With r²SCAN, we obtain for the tetragonal AgBiOTe(100) surface (P4/nmm) an E_vac − E_VBM of 4.2 eV. With r²SCAN, we obtain for monoclinic CaGe(PO₄)₂ (C2/c) a formation enthalpy of -2.5 eV/atom. Calculations on trigonal Cd₃Te₂S (P3m1) with r²SCAN yield a formation enthalpy of -0.6 eV/atom. Calculations on Mg2Fe3Al (R-3m) with r²SCAN yield a volume per atom of 15 Å³/atom.